rhombohedral AlSc2YN4 in R3m, #160, (11-20) slab, film 6.4 angstroms in thickness
functional: DFT-PBE
electron affinity: 2.16 eV

orthorhombic AlGaInP3 in Imm2, #44, (010) slab, film 5.9 angstroms in thickness
functional: DFT-PBEsol
electron affinity: 5.00 eV